rSCAN gives Al3BN2As2 in Cm (remark: doubtful: the gap is so narrow that the bands may be crossed or inverted) a calculated minimum direct band gap of 0.257 eV.
DFT (PBEsol) predicts that Sc2CaSnO6 in R3, #146 has a calculated minimum direct band gap of 3.689 eV.